Simulation summary

When Ti2RuAl in Fm-3m is calculated with DFT (PBEsol), the ν<sub>VRH</sub> is 0.409, the longitudinal sound velocity v<sub>l</sub> (polycrystalline) is 5.864 km s⁻¹, the v<sub>t</sub> (polycrystal) is 2.296 km s⁻¹ and the θ<sub>D</sub>^el is 315.1 K.